r2SCAN+rVV10 predicts that wurtzite Al0.67Sc0.33N with Hf on 8.33% of the cation sites and C on 8.33% of the anion sites (stress-free, one quasi-random Al28Sc16Hf4C4N44 cell) has a mean in-plane Born effective charge of N (plane normal to c) of -2.87 e, a mean BEC of N along c of -3.03 e, a mean in-plane Born effective charge of C (plane normal to c) of -2.70 e and a mean BEC of C along c of -3.83 e.
r2SCAN+rVV10 gives wz-GaN:Sr,Zr with 8.33% Sr and 8.33% Zr as percentages of all cation sites (cell and ions relaxed to zero stress, single Ga40Sr4Zr4N48 SQS cell) a mean in-plane Born effective charge of N (plane normal to c) of -2.75 e and a mean BEC of N along c of -2.91 e.